First-principles data

[HSE] LaAgTe2 (P-421m): E_f = -1.2 eV per atom
[AM05] Sc6NiPd2Zn3 (Cmmm) (remark: doubtful: it includes the strain energy of another functional's geometry): E_f = -0.5 eV per atom
[HSE] Cs2KRbSe2 (P-4m2, #115): E_f = -1.2 eV per atom
[r²SCAN] NbCoNiAl (F-43m, #216): E_f = -0.4 eV per atom